Simulation summary

- clean Mo(110) surface, surface Mo atom (bonded to 10 Mo, and to C and O of the adsorbate; 0.1 Å above the adsorbate-free surface's top heavy atom) beside reacted CO2 (split into O (on Mo) and CO (on Mo)), surface coverage 0.89 nm⁻²: r2SCAN ΔSCF on r2SCAN+rVV10 geometries (remark: other products may be lower) Mo 3d5/2 binding energy (referenced to the Fermi level, calibrated to one measured line) 227.78 eV, Mo 3d5/2 binding energy shift relative to the substrate peak -0.12 eV, initial-state Mo 3d5/2 chemical shift referenced to the substrate signal 0.04 eV, Mo 3d5/2 final-state shift vs. the substrate line -0.16 eV